At the DFT (r2SCAN) level, La2Al7 [C2/m] shows a lowest optical vibration at Γ of 24 cm⁻¹ and a highest vibration at Γ, without the longitudinal shift of 336 cm⁻¹.
According to r²SCAN+rVV10, rhombohedral Na2Ge(OH)6 [R-3, #148] has a lowest optical vibration at Γ of 119 cm⁻¹, a highest vibration at Γ, with the longitudinal shift of 3689 cm⁻¹ and a static permittivity across the layers of 6.37.
At the DFT (r2SCAN) level, MnGa2Se4 [I-4] shows a lowest optical vibration at Γ of 76 cm⁻¹.
At the DFT (r2SCAN) level, MgMnTe2 [I-42d] shows a lowest optical vibration at Γ of 54 cm⁻¹.
At the r²SCAN+rVV10 level, tetragonal Cu2ZnSiTe4 [I-4, #82] shows a lowest optical vibration at Γ of 56 cm⁻¹, a highest vibration at Γ, with the longitudinal shift of 345 cm⁻¹ and a polar coupling factor 1/ε∞ − 1/ε0 of 0.0104.
According to DFT (r2SCAN), SmAg2Zn3 [P6/mmm] has a lowest optical vibration at Γ of 64 cm⁻¹ and a highest vibration at Γ, without the longitudinal shift of 213 cm⁻¹.
At the r²SCAN+rVV10 level, triclinic InI7 [P-1, #2] shows a lowest optical vibration at Γ of 24 cm⁻¹ and a highest vibration at Γ, with the longitudinal shift of 172 cm⁻¹.